{"compound": "WCl5 on C-type (bixbyite) Y2O3(111) after fluorination to 3.1 bridging F per square nanometre", "system": "adsorbed without dissociation, 0.52/nm²", "method": "r2SCAN+rVV10", "closest bonding distance of adsorbate Cl to surface Y [Å]": 2.75, "closest bonding distance of adsorbate W to surface O [Å]": 1.84, "largest change in W-Cl bond length on adsorption [Å]": 0.340}